Si(111) surface with each topmost Si atom bonded to one H atom, etch step (*Si)3Si(CH3) + HF(g) → (*Si)2SiF(CH3) + *SiH (HF breaking the Si-Si back bond), periodic slab with a lateral area of 1.15 nm² by r²SCAN+rVV10 -> μ⊥(TS) − μ⊥(initial surface) per cell, positive toward the vacuum -0.16 e Å, partial atomic charge (Hirshfeld) of the reacting F in the transition structure -0.20 e, partial atomic charge (Hirshfeld) of the reacting H in the transition structure -0.01 e, μ⊥(products adsorbed) − μ⊥(initial surface) per cell, positive toward the vacuum -0.06 e Å
Ge(100)-(2×1), with one H on each dimer atom, etch step (*Ge)2(*GeH)Ge• + PF5(g) → (*Ge)2(*GeH)GeF + PF4(g) (the dangling bond taking F from PF5), 1.28 nm² cell by r²SCAN+rVV10 (remark: a state is metallic, and so sensitive to the k-mesh; other bonds change too) -> μ⊥(TS) − μ⊥(initial surface) per cell, positive toward the vacuum -0.66 e Å, partial atomic charge (Hirshfeld) of the reacting Ge in the transition structure 0.10 e, partial atomic charge (Hirshfeld) of the reacting P in the transition structure 0.45 e, partial atomic charge (Hirshfeld) of the reacting F in the transition structure -0.31 e
α-cristobalite SiO2(101) slab terminated by 4.9 single Si–OH groups per nm² of surface, etch step (*O)SiCl3 + HCl(g) → *OH + SiCl4(g) (HCl breaking the last Si-O back bond; once the site has reacted with 2 HCl), periodic slab with a lateral area of 1.63 nm² by r²SCAN+rVV10 -> change in perpendicular dipole moment per cell from the starting surface to the end of the step (positive towards the vacuum, any evolved gas removed) 0.03 e Å
β-Si3N4(0001) with a mixed termination of 6.0 NH2 nm⁻² and 6.0 NH nm⁻², etch step (*N)2(*NH)Si(OH) + H2O(g) + NH3(g) → (*N)2Si(OH)2···*NH2 + NH3(g) (H2O adding across the Si-N back bond (to *NH), with NH3 as the proton's relay), periodic slab with a lateral area of 1.50 nm² by r²SCAN+rVV10 -> change in perpendicular dipole moment per cell from the starting surface to the end of the step (positive towards the vacuum, any evolved gas removed) 0.08 e Å
clean GaN(10-10) surface, etch step *GaCl2 + Cl2(g) → *GaCl2-Cl + Cl (on 1 N), where Cl is shared with Ga (Cl2 splitting its Cl-Cl bond; once the site has reacted with 2 Cl2), periodic slab with a lateral area of 0.99 nm² by r²SCAN+rVV10 (remark: the reference surface relaxed to a lower form; the saddle covers only a later part of the step; the site starts with other ligands than the equation's) -> μ⊥(TS) − μ⊥(initial surface) per cell, positive toward the vacuum -0.11 e Å
(2×1)-reconstructed Si0.5Ge0.5(100) surface with each dimer atom terminated by one hydrogen atom, etch step (*Si)Si(OH)3 + H2O(g) → *SiH + Si(OH)4(g) (H2O breaking the last Si-Si back bond; once the site has reacted with 2 H2O), on the Si atom starting with three Si–O bonds (1.63, 1.64, 1.64 Å) and one Si–Si bond (2.35 Å), rupture of the 2.35 Å bond, 1.22 nm² per cell by r²SCAN+rVV10 (remark: one random arrangement of the alloy) -> μ⊥(TS) − μ⊥(initial surface) per cell, positive toward the vacuum 0.42 e Å, partial atomic charge (Hirshfeld) of the reacting O in the transition structure -0.11 e, partial atomic charge (Hirshfeld) of the reacting H in the transition structure 0.14 e